Computed values

monoclinic HfO2 (space group P21/c), S on O's site next to interstitial H, charge 0, spin 1/2, on the O site with 3 Hf at a mean 2.08 Å, about C1 symmetry
functional: DFT-HSE06
remark: this charge is never the stable one
net spin on all the H atoms: 0.37 electrons
net spin on all the Hf atoms: 0.14 electrons
net spin on all the O atoms: 0.18 electrons
net spin on all the S atoms: 0.31 electrons

m-ZrO2, complex of Sc on the Zr site and a H interstitial defect, q = -1, S = 1/2, approximately C1 symmetry
functional: r²SCAN on HSE06 geometries
remark: this charge is never the stable one
net spin on all the H atoms: 0.05 electrons
net spin on all the O atoms: 0.27 electrons
net spin on all the Sc atoms: 0.01 electrons
net spin on all the Zr atoms: 0.68 electrons